First-principles data

Within PBE0@PBE, ZrHfPbBaO6 (Pmmm, #47) is found to have a computed direct band gap of 6.168 eV.
Within MACE-MPA-0 (machine-learned potential), SnMn3C (Pm-3m, #221) ((111) in-plane biaxial strain of -1.2%) is found to have a strain-induced change in total energy of 2.242 meV atom⁻¹ and an average in-plane normal stress (+ tensile, − compressive) of -2.473 GPa.
Within LDA, a sheet of Bi2Te3 is found to have a computed direct band gap of 1.097 eV.
Within r²SCAN, GeSiCSn (Cm) (+1.5% biaxial strain in the (001) plane, other dimensions held) is found to have an average nearest-neighbor distance ⟨dNN⟩ of 2.098 angstrom, a minimum distance from C to its nearest neighbors of 1.803 angstrom and a longest C–X distance (X = first-shell neighbor) of 1.874 angstrom.
Within SevenNet-0 (machine-learned potential), Al2Ga4N5Sb (P3m1, #156) is found to have a bulk elastic modulus of 87 GPa.
Within MACE-MPA-0 (machine-learned potential), pyrochlore lutetium dititanate (Fd-3m, #227) ((001) in-plane biaxial strain of -2%) is found to have a strain-induced change in total energy of 11.82 meV atom⁻¹ and an average in-plane normal stress (+ tensile, − compressive) of -8.449 GPa.
Within GGA-PBE, CuGa (P4/mmm) is found to have a computed electronic band gap of 0.00 eV.
NbFeSr4O8 (Cmmm, #65) was studied in PBE+U, where its magnetization M equals 0.00 Bohr magnetons per atom.